formula  space group  case  functional  remark  result
Cd2Sn2GeTe3SeS  P3m1  -  r2SCAN, on the structure from r2SCANh  -  optical relative permittivity at the r²SCAN level 15.34
pyrite-type CdS<sub>2</sub>  -  -  r²SCAN  -  atomic volume 21 Å^3/atom
Ga<sub>2</sub>As<sub>2</sub>H<sub>2</sub>ICl  Pm  -  r2SCAN with independent particles and HSE06's gap  -  polarization-dependent absorption edge shift 1.86 eV; IPA optical dielectric constant 5.76; photovoltaic efficiency limit for an absorber thickness of 500 nm 24.1 %; linear absorption coefficient at a wavelength of 589 nm 2.89 per μm
MgAs<sub>2</sub>  Pna2<sub>1</sub>  -  r2SCAN+rVV10  -  ΔE<sub>f</sub> -0.4 eV per atom
Ruddlesden-Popper Ba<sub>2</sub>ZrO<sub>4</sub>  I4/mmm  -  r²SCAN  -  highest principal lattice thermal conductivity (LTC) at 300 K from an r2SCAN phonon BTE calculation 3.95 W/m·K
GaPON<sub>2</sub>  Cc  temperature: 300  Boltzmann equation in PET-MAD, on a structure that the potential relaxed and DFT didn't  -  wave-like tunneling fraction of κ<sub>L</sub> at 300 K from the Boltzmann transport equation with a machine learning potential 0.52 %; relative weight of the four-phonon channel in the scattering of phonons that carry heat, from MLIP-based Boltzmann transport at 300 K 10.9 %; thermal-conductivity-weighted median phonon mean free path at 300 K from the BTE with a machine-learning interatomic potential 121.1 nm; lattice thermal conductivity κ<sub>a</sub> at 300 K (Boltzmann transport, ML potential) 18.93 W/m·K; lattice thermal conductivity along the b axis at 300 K from the Boltzmann transport equation with a machine-learning potential 18.92 W/m·K; lattice thermal conductivity along the c axis at 300 K (BTE, MLIP) 20.53 W/m·K
GaSiCN  P3m1  (01-11) face  r²SCAN  may be polar  surface energy σ 3.0 J/m2
LaSbSiO<sub>6</sub>  P-31c  -  Boltzmann equation in r2SCAN  -  relative coherence contribution to the lattice thermal conductivity at 300 K (BTE, r2SCAN) 4.03 %; anisotropy factor κ<sub>lat</sub>(max)/κ<sub>lat</sub>(min) at T = 300 K from the BTE with the r2SCAN meta-GGA 1.42; lattice thermal conductivity along the least conductive direction at 300 K (BTE, r2SCAN) 6.32 W/m·K; average phonon linewidth-to-frequency ratio at 300 K from the Boltzmann transport equation with r2SCAN 1.16 %; κ<sub>l</sub>,avg (300 K, phonon BTE, r2SCAN) 8.09 W/m·K
chalcopyrite LiInTe<sub>2</sub>  -  gap: HSE06, wavelength: 248, period: 100, width: 30, height: 150  an index that was given by hand  with an index that was given by hand  wire-grid polarisation extinction ratio for 248 nm light 54.8 dB; wire grid polarizer transmission (248 nm) 40 %; n<sub>film</sub>(248 nm) 2.82; extinction coefficient κ of the film at a wavelength of 248 nm 1.65
BaZnSiO<sub>4</sub>  P6<sub>3</sub>  -  r2SCAN+rVV10  -  density 4.76 g/cm³; cohesive energy per atom 5.71 eV per atom
Pd3S2  R32  (10-11) surface  r²SCAN  -  vacuum work function 4.9 eV
CsCuMgTe3  Cmcm  -  r2SCAN, for the best-conducting or the mean polarisation  above a zero of ε1 at 2.94 eV that is too damped to count  energy ħω_pl of the lowest plasma resonance (highest-conductivity or mean polarisation) 9.38 eV